Simulation summary

Compound  System  Method  Remark  Result
surface decomposition of AlH₂Br* to AlHBr* + H* on the Al termination of Al₃Ta(110)  -  harmonic transition-state theory on r²SCAN+rVV10//rev-vdW-DF2  the same calculation in rev-vdW-DF2 missed its lab check on barriers  log10 of the forward rate constant in s⁻¹ at 200 °C 5.6; log10 of the forward rate constant in s⁻¹ at 300 °C 7.1; log10 of the forward rate constant in s⁻¹ at 400 °C 8.1; reactive sticking coefficient at 300 °C (log10) 0.0
wurtzite ZnO with Sn on 4.17% of the cation sites and compensating vacancies on 4.17% of the cation sites  stress-free, one quasi-random Zn44Sn2O48 cell, single domain  PBEsol  not checked against measurements; the gap is narrow, which makes responses unsure  elastic modulus C11 177 GPa; elastic modulus C12 108 GPa; elastic modulus C13 89 GPa; elastic modulus C33 154 GPa; elastic modulus C44 35 GPa
bare, distorted (100) surface of cubic TaN  F atom (bonded to Mo; 2.1 Å above the adsorbate-free surface's top heavy atom) of intact adsorbed MoF6, areal coverage of 0.65 per square nanometer  PBEsol ΔSCF on r²SCAN+rVV10 geometries  not checked against measurements; the thin slab distorts; the surface is metastable, as it has a lower form; the slab is probably too thin, so it may be 0.4 eV off; at best metastable, as a reacted form is lower  F 1s binding energy plus the adsorbate-free surface's work function minus the 1s binding energy of F bonded to Mo in gaseous MoF₆ -6.10 eV
Ge_Se point defect in suspended monolayer 2H-WSe₂  -  dielectric-dependent range-separated hybrid r²SCAN  such values missed their lab check  (+1/0) donor level above the valence band 0.18 eV; (+1/0) donor level below the conduction band 2.40 eV; defect level ε(+1/0) with respect to the vacuum level -5.59 eV; (0/-1) acceptor level above the valence band 1.14 eV; (0/-1) acceptor level below the conduction band 1.44 eV; defect level ε(0/-1) with respect to the vacuum level -4.63 eV